- gaseous CH2FCH2F, name: 1,2-difluoroethane: ωB97M-V without VV10//ωB97X-D3(BJ) dipole moment 2.73 D, α_iso (static, electronic) 4.42 Å3